Q: What does GFN1-xTB (tight binding) give for HfSi3C4 (P-43m) (Imm2 order with 50% unlike pairs) (remark: doubtful)?
A: The average electron effective mass is 1.48 m0.

Task: estimate the r2SCAN+D3(BJ)-ATM result for C7H4BrNS (P21).
Answer: average electron effective mass 2.44 m0

Task: estimate the optB86b-vdW result for C11H12FIN4O3 (P1).
Answer: average electron effective mass 1.95 m0

Task: estimate the DFT-r2SCAN result for YSc2Al2N5 (C2/m) (+0.5% biaxial strain in the (001) plane).
Answer: average electron effective mass 0.41 m0

Task: estimate the DFT (LDA) result for C10H12P2O4 (P-1) (at 1 GPa).
Answer: average electron effective mass 1.50 m0

Q: What does LDA+U give for MgZn3S4 (P3m1)?
A: The average electron effective mass is 0.18 m0.

Q: What does rVV10 give for C14H12O8S4 (P-1) (+3.6% uniaxial strain along [100], other dimensions held) (remark: doubtful)?
A: The average electron effective mass is 3.31 m0.

Task: estimate the DFT-PBEsol result for Sr2Nb2O7 (Cmc21) (-3% uniaxial strain along [100]).
Answer: average electron effective mass 1.17 m0

In the lab, unstrained SnO2 (P42/mnm) shows an electron mass of 0.3 m_e (density-of-states).
Task: estimate the r2SCAN+SOC result for anatase-type SnO2 (on the lattice of ZrO2).
Answer: average electron effective mass 0.21 m0

Q: What does AK13 give for C4H5N2O3P (P21/c) (at 2 GPa)?
A: The average electron effective mass is 3.96 m0.

Task: estimate the HLE16 result for MgPb2Zn3Te6 (P3m1) (on the lattice of MgHg2Zn3Te6).
Answer: average electron effective mass 0.29 m0

Task: estimate the BEEF-vdW result for Y4Hf3Zr3O18 (Cm) (remark: doubtful).
Answer: average electron effective mass 1.07 m0

Q: What does DFT-r2SCAN give for LaTlS2 (R-3m)?
A: The average electron effective mass is 1.05 m0.

Q: What does DFT-r2SCAN give for KScSe2 (P3m1) (remark: doubtful)?
A: The average electron effective mass is 1.06 m0.

Task: estimate the revTPSS result for tetragonal CsAuBr3 perovskite (-2.4% biaxial strain in the (001) plane, other dimensions held).
Answer: average electron effective mass 0.11 m0

Q: What does HSE06+D3(BJ) give for C2H4O2SSe (Pc) (at 4.5 GPa)?
A: The average electron effective mass is 0.82 m0.